Computed values

zinc blende gallium phosphide (F4̄3m), phosphorus self-interstitial (Pᵢ), charge 0, spin 1/2, about Cs symmetry, nucleus: Ga with 4 P at 2.36 to 2.37 Å, 5.42 Å from the atom with the most spin, mean of 2 alike; DD-PBE0 on HSE06 geometries (remark: the isotropic part lacks core polarization); isotropic hf interaction constant a of ⁶⁹Ga: 24.8 MHz; ⁶⁹Ga anisotropic hyperfine parameter b (A∥ = a + 2b): 3.02 MHz
wurtzite gallium nitride, germanium on the nitrogen site (Ge_N), charge 0, spin 1/2, about C1 symmetry, nucleus: Ga with 4 N at 1.92 to 1.95 Å, 5.01 Å from the atom with the most spin; r2SCAN on HSE06 geometries (remark: the isotropic part lacks core polarization; in a test radical the isotropic part was over 25% off the all-electron value); isotropic hf interaction constant a of ⁶⁹Ga: 20.9 MHz; ⁶⁹Ga anisotropic hyperfine parameter b (A∥ = a + 2b): 3.53 MHz
β-gallium oxide, gallium-site vacancy adjacent to germanium on the gallium site (V_Ga–Ge_Ga), charge 0, spin 1, on the Ga site with 4 O at a mean 1.84 Å and the Ga site with 4 O at a mean 1.84 Å, about C2h symmetry, nucleus: Ga with 6 O at 1.92 to 2.11 Å, 3.47 Å from the atom with the most spin, mean of 2 alike; HSE (remark: the isotropic part lacks core polarization); isotropic hf interaction constant a of ⁶⁹Ga: -0.98 MHz; ⁶⁹Ga anisotropic hyperfine parameter b (A∥ = a + 2b): 0.21 MHz
zinc blende gallium arsenide, carbon at an interstitial site (Cᵢ), charge +1, spin 1/2, about C2v symmetry, nucleus: Ga with 4 As at 2.44 to 2.45 Å, 7.33 Å from the atom with the most spin, mean of 4 alike; DD-PBE0 on HSE06 geometries (remark: the isotropic part lacks core polarization); isotropic hf interaction constant a of ⁶⁹Ga: 9.00 MHz; ⁶⁹Ga anisotropic hyperfine parameter b (A∥ = a + 2b): 0.80 MHz